Simulation summary

[r2SCAN+U] Y3Mn2As2F7 in Immm: cell volume per atom = 16.5 Å³ per atom
[r2SCAN] NaGdO2 in I41/amd: shear modulus μ = 56 GPa, Young's modulus of elasticity = 141 GPa
[HSE06] GaBr (gallium(I) bromide) in Cmcm: calculated minimum direct band gap = 1.95 eV
[r2SCAN+rVV10] NaEuGaF6 in P3: cell volume per atom = 12.1 Å³ per atom
[r2SCAN] Ti4VN5 in I4/mmm: heat of formation = -1.81 eV atom⁻¹
[r2SCAN] B2C in P4/mmm: calculated band gap Eg = 1.62 eV
[evGW0] rock-salt barium oxide: calculated band gap Eg = 4.06 eV; vs experimental value: band gap 4.0 eV (rocksalt)
[r2SCAN+U] Cr2VO7 in P63: cell volume per atom = 15.8 Å³ per atom
[r2SCAN] Pb3Ta2Se3 in P-6m2, without spin polarization: cell volume per atom = 24.6 Å³ per atom
[r2SCAN+rVV10] Cs2Tl3I5Br2 in Amm2: heat of formation = -1.03 eV atom⁻¹
[r2SCAN+U+rVV10] NiVOF5 in P1: mass per unit volume = 4.00 g/cm³
[HSE06] SrLa2Si2O8 in R-3m: calculated minimum direct band gap = 5.50 eV
[r2SCAN] CsCrCl2F in P3121: magnetic moment = 0.80 μB per atom
[r2SCAN+rVV10] GdWO4Cl in C2/m: largest atomic magnetic moment = 6.87 Bohr magnetons, magnetization = 0.00 T, energetic preference for ferromagnetism over the lowest-lying alternative ordering = 0.0 meV per magnetic atom
[a test of r2SCAN+U's magnetic order (no splitting calculated)] NiVO(AsO4) in C2/c: average altermagnetic splitting ⟨ΔE⟩ from HSE06 = 0.000 eV
[HSE06] TlHgBr3 in Pnma: calculated minimum direct band gap = 2.92 eV
[r2SCAN] CaPd2P2 in I4/mmm: heat of formation = -0.93 eV atom⁻¹
[r2SCAN+U] CsCrF5 in Immm: calculated minimum direct band gap = 1.51 eV
[r2SCAN+rVV10] CsFeCu3As2 in Pnma (remark: the magnetic order is undecided): largest atomic magnetic moment = 2.96 Bohr magnetons, magnetization = 0.00 T, absolute spin polarisation at the Fermi level = 0.0 %, energetic preference for ferromagnetism over the lowest-lying alternative ordering = -1 meV per magnetic atom
[r2SCAN] Na2Nb4O11 in P1: heat of formation = -2.79 eV atom⁻¹
[r2SCAN] H2IBrO2 in P1: ε_inf = 3.12
[r2SCAN] K2BN2 in I4/mmm: calculated minimum direct band gap = 0.52 eV
[PBE] LaRhBi in Pnma: calculated band gap Eg = 0.00 eV
[a study of an altermagnet's splitting in HSE06 (with r2SCAN's k-mesh correction)] Li2ReO4 in Cmce: average altermagnetic splitting ⟨ΔE⟩ from HSE06 = 0.006 eV